We ran ωB97X-D3(BJ) on the transition state of the gas-phase abstraction Ti(CH3CH(CH3)O)4 + CH3 → Ti(CH3CH(CH3)O)3(CH3C(CH3)O) + CH4 (on the S = 1/2 spin surface) and found that its length of the breaking C–H bond is 1.27 Å, its Mayer bond order for the C-H bond being cleaved is 0.56, its length of the forming C–H bond is 1.46 Å and its MBO(C···H) for the bond being formed is 0.47.

When Zn on Sn's site next to a vacancy of O in rutile SnO2 [P42/mnm] (in its lowest form at each charge) is calculated with DFT-HSE06 (remark: not checked against measurements), the trap level E_t − E_v (+2/+1) is 0.50 eV, the rate of change with pressure of E_T − E_V for the (+2/+1) level is -2 meV/GPa and the d[E_C − ε(+2/+1)]/dP is 57 meV/GPa.

We ran DFT-r2SCAN on an O atom (bonded to 4 Zn; 2.97 Å from the defect) at an O vacancy (charge +2; the missing O was bonded to 5 Zn; nearest metals Zn at 2.3 Å, Zn at 2.3 Å, Zn at 2.4 Å, Zn at 2.6 Å and Zn at 2.7 Å) in amorphous Ga-Zn mixed oxide with a molar Ga-to-Zn ratio of 1:5 (remark: not checked against measurements; a learned potential made the glass; includes a lasting rearrangement of the glass; without the cell's charged background, about 0.2 eV higher per unit of positive charge; with the core hole its sign may differ) and found that its initial-state chemical shift of the O 1s binding energy from its mean in the defect-free film is -0.03 eV and its initial-state O 1s core-level shift (CLS) from the same atom's binding energy in the pristine structure is 0.00 eV.

We ran HSE06 on r²SCAN geometries on an O atom (bonded to 3 Ga; 3.54 Å from the defect) at an O vacancy (charge +2; the missing O was bonded to 2 Ga and 1 Zn; nearest metals Ga at 1.8 Å, Zn at 2.5 Å, Ga at 2.6 Å, Ga at 2.7 Å and Ga at 3.4 Å) in amorphous Ga-Zn mixed oxide with a molar Ga-to-Zn ratio of 1:1 (remark: such values missed their lab check; a learned potential made the glass; includes a lasting rearrangement of the glass) and found that its ¹⁷O quadrupole coupling constant (C_Q) is 5.32 MHz.

We ran harmonic transition-state theory on optB88-vdW//rev-vdW-DF2 on Br elimination from adsorbed ZrBr2 to adsorbed ZrBr on Si-terminated ZrSi2(021) (lattice axes c < a < b) (remark: the same calculation in rev-vdW-DF2 missed its lab check on barriers) and found that its log10 of the rate constant of the forward reaction in s⁻¹ at 200 °C is 4.8, its log10 of the rate constant of the forward reaction in s⁻¹ at 300 °C is 6.1, its log10 of the rate constant of the forward reaction in s⁻¹ at 400 °C is 7.1 and its lg(k_rev/s⁻¹) at 300 °C, site-normalised, unit coverages is 6.8.

We ran r²SCAN + T-matrix and Boltzmann transport on a substitutional chromium atom (Cr_C) in cubic diamond (C) (net charge: -1, unpaired electrons: 1, free-carrier scattering omitted) (remark: this method missed its lab check on dopants that give free carriers; leaves out scattering by the defect's spin or reorientation; rough, as it's largely extrapolated to long waves; rough, as its electronic state depends on the k-points) and found that its κ_L at 300 K with 1 × 10²¹ defects/cm³ is 181 W m-1 K-1.

We ran harmonic transition-state theory on rev-vdW-DF2 on the reaction AlF* → Al* + F* on Al-terminated Ni2Al3(10-11) (remark: this method missed its lab check on barriers) and found that its log10 of the rate constant of the forward reaction in s⁻¹ at 200 °C is 6.0, its log10 of the rate constant of the forward reaction in s⁻¹ at 300 °C is 7.1, its log10 of the rate constant of the forward reaction in s⁻¹ at 400 °C is 7.9, its lg(k_rev/s⁻¹) at 300 °C, site-normalised, unit coverages is 5.6 and its log10 γ at 300 °C, γ = reaction probability per gas-surface collision is 0.0.

When a perovskite CaTiO3/CaZrO3 (001) superlattice (bilayer period of 1 + 1 cation planes, mechanically free, symmetry P21) is calculated with r²SCAN+rVV10 (remark: not checked against measurements), the largest oxygen shift from the ideal position is 0.70 Å.

We ran LAK on r²SCAN geometries on an In atom (bonded to 6 O; 3.34 Å from the defect) at interstitial H (charge -1; as H on metal; nearest metals Zn at 1.6 Å, Zn at 1.8 Å, Zn at 2.9 Å, In at 3.3 Å and Ga at 3.5 Å) in amorphous In-Ga-Zn oxide (In:Ga:Zn = 1:2:1) (remark: such values missed their lab check, which had only other elements; a learned potential made the glass; usually not the lowest form at this charge; includes a lasting rearrangement of the glass) and found that its ¹¹⁵In nuclear quadrupole coupling constant (C_Q) is -276 MHz.

When rhodium on the titanium site (Rh_Ti) in cubic SrTiO3 [Pm-3m, cubic] is calculated with r²SCAN with HSE06 band edges (remark: such peaks were too low in GaN), the emission peak energy for radiative electron capture in charge state 0 is 1.25 eV.

When Ir on Ga's site in wurtzite GaN [P63mc] (in its lowest form at each charge) is calculated with DD-r²SCAN (remark: not checked against measurements), the lowest diagonal component of the elastic dipole tensor in its principal axes, for charge state +2 and a Fermi level at the valence band edge (positive if it swells the crystal) is 1.3 eV, the intermediate principal component of the defect elastic dipole in charge state +2, Fermi energy at the valence-band maximum, positive for a defect that expands the host is 9.1 eV and the largest principal value of the elastic dipole tensor in charge state +2 with the Fermi level at the VBM (positive for lattice expansion) is 9.1 eV.

When the gas-phase ligand exchange Sc(Me-amd)Cp2 + BH3 → ScHCp2 + BH2N(C(CH3)(NCH3))(CH3) (Me-amd: N,N'-dimethylacetamidinate) is calculated with PW6B95-D3(BJ)//ωB97X-D3(BJ) (remark: not checked against measurements), the molar reaction enthalpy Δ_rH at T = 298 K is 46.4 kJ/mol.

We ran r²SCAN on HSE06 geometries on the vacancy–tungsten complex (V_O–W_Hf) in HfZrO4 [Pc, monoclinic] (polar orthorhombic phase, Hf and Zr in alternate (001) planes, charge -1, spin 1/2, on the O site with 1 Hf and 2 Zr at a mean 2.11 Å, about C1 symmetry, nucleus: Zr with 6 O at 2.15 to 2.40 Å and 1 W at 2.81 Å, 2.81 Å from the atom with the most spin) (remark: hardly checked against measurements for such a metal; this charge is never the stable one; the ground state is unsure; the isotropic part lacks core polarization; in a test radical the isotropic part was over 25% off the all-electron value) and found that its axial hyperfine parameter b of ⁹¹Zr (defined by A∥ = a + 2b) is 1.72 MHz.

We ran DFT-HSE06 on carbon interstitial near the interface of nitrided SiO2 on polar 4H-SiC surfaces (0.6 Å into the amorphous SiO2 from interface 2, the C face, (000-1), of 4H-SiC against nitrided SiO2, bonded to 1 C + 3 Si at charge +2, bonded to 1 C + 2 Si at charge -4, Fermi level at the VBM of 4H-SiC, against graphite) (remark: one site in one model; includes a wider rearrangement of the stack; the defect moves or rebonds away from this site; not checked against measurements) and found that its formation energy of the -1 charge state is 5.40 eV.

When zinc interstitial in amorphous Ta3N5 (charge +2, Fermi level at the gap centre, ⟨lowest-energy site⟩ averaged over the simulation cells) is calculated with DFT-r2SCAN (remark: not checked against measurements; a learned potential made the glass), the insertion energy relative to bulk Zn is -1.58 eV and the solution energy relative to an isolated Zn atom is -3.05 eV.

When the CH3CH(CH2)CH3* → CH3C(CH2)CH3* + H* step on the (101) face of Al/Cu-terminated θ-CuAl2 is calculated with optB88-vdW//rev-vdW-DF2 (remark: the same calculation in rev-vdW-DF2 missed its lab check), the E_a from the adsorbed reactant is 1.07 eV.